Simulation summary

## MgZnTe2 (Pna21), (010) surface, 8.9 Å film
PET-OMAD-S (machine-learned potential) results
specific surface energy: 0.3 J m-2

## Ni4Pd2Pt (R3m), (11-20)-oriented surface, 4.0 Å thick
DFT-PBEsol results
E_vac − EF: 4.8 eV

## SnIr2LaSb (Cmme), Ga_{Sn} center, on 1 of 6 sublattice sites
DFT (r2SCAN) results
length of lattice vector a: 6.241 Å
b: 6.234 Å
length of lattice vector c: 11.03 Å
⟨d⟩ from the doped site to its 4 NNs: 2.589 Å
relative change in mean atomic volume: -1.096 %

## CuCaAs (P31m), Cd_{Cu} center, on 1 of 9 sublattice sites
hybrid DFT (HSE06) results
remark: doubtful: it includes the strain energy of another functional's geometry
substitutional energy: 0.9 eV

## Ir3Ru3V2 (P-6m2), neutral vanadium on the Ru site, 24-atom simulation cell, with respect to the elemental phases
PET-OMAD-S (machine-learned potential) results
E_f: -0.2 eV

## PdCo3N (Pm-3m), In_{Pd} center, on 1 of 8 sublattice sites
MACE-MPA-0 (machine-learned potential) results
substitutional energy: 0.3 eV

## HfCdCu2S4 (Fmm2)
hybrid DFT (HSE06) results
V/N: 21 Å^3/atom

## Fe3Ir (P4/mmm), Ni substituting for Ir, 1 in 8
DFT (r2SCAN) results
length of lattice vector a: 4.160 Å
length of lattice vector c: 2.916 Å
⟨d⟩ from the doped site to its 8 NNs: 2.509 Å
relative change in mean atomic volume: -0.926 %

## Bi2CoLa4 (I4/mmm), (1 0 0)-oriented surface, 5.0 Å thick
DFT (r2SCAN) results
specific surface energy: 0.7 J m-2

## Ca2PdAu3In2 (P3m1), neutral Ca vacancy (14-fold site), 32-atom cell, from the pure elements
WC results
remark: doubtful: it includes the strain energy of another functional's geometry
E_f: 3.8 eV

## SnCd3K2P4 (P1)
hybrid DFT (HSE06) results
theoretical energy separation between the highest filled and lowest empty states: 0.117 eV

## NiSc, thin (110)-oriented layer, thickness ≈ 9 Å, Pd substituted for the outermost Ni
hybrid DFT (HSE06) results
E_vac − EF: 3.7 eV

## SnNi3Pt4 (I4/mmm), (1 0 0)-oriented surface, 5.8 Å thick
AM05 results
electronic DOS in a window of about ±0.2 eV centered on the Fermi energy: 1.465 states/eV per atom
spin polarization near the Fermi level: -44.03 %
largest on-site spin moment: 0.597 Bohr magnetons

## Ag2CrGaF8 (Cmmm)
DFT-PBEsol results
Debye temperature from elastic wave velocities: 211.8 K

## SnPdSe3 (C2/m), neutral Vac_{Sn} center, cell size N_atoms = 30
DFT-PBEsol results
remark: doubtful
M_tot per cell: 0.000 Bohr magnetons

## VTiO3 (R3c)
DFT (r2SCAN) results
length of lattice vector a: 5.035 Å
length of lattice vector c: 14.04 Å

## RbBeI3 (C2/m)
DFT-PBEsol results
incompressibility: 9 GPa

## M'-lutetium tantalate (P2/c)
DFT (r2SCAN) results
formation energy from the elements: -3.6 eV/atom

## L10 iron platinum, Sb_{Pt} center, on 1 of 16 sublattice sites
DFT (r2SCAN) results
electronic DOS in a window of about ±0.4 eV centered on the Fermi energy: 0.565 states/eV per atom
spin polarization near the Fermi level: -54.63 %
M_tot per cell: 54.81 Bohr magnetons
largest on-site spin moment: 3.243 Bohr magnetons

## ZnMo2 (P-3m1), (10-10)-oriented surface, 7.7 Å thick
DFT-PBEsol results
specific surface energy: 3.1 J m-2

## Ag4RuY5, thin (101)-oriented layer, ca. 10 Å thick, in the ordered crystal's own setting
DFT-PBEsol results
length of lattice vector a: 3.500 Å
b: 18.40 Å
⟨dNN⟩: 2.936 Å
thickness between the outermost atoms: 9.925 Å

## barium magnesium tantalate (Ba3MgTa2O9) (P-3m1), Mo_{Ta} center, on 1 of 6 sublattice sites
DFT (r2SCAN) results
theoretical maximum gap around the Fermi energy: 2.288 eV
theoretical energy separation between the highest filled and lowest empty states: 0.513 eV

## BAl4PSb4 (Cm)
DFT-PBEsol results
electronic DOS in a window of about ±0.4 eV centered on the Fermi energy: 0.049 states/eV per atom

## PtY5S4 (I4/mmm), (1 0 0)-oriented surface, 7.8 Å thick
HSEsol results
E_vac − EF: 3.0 eV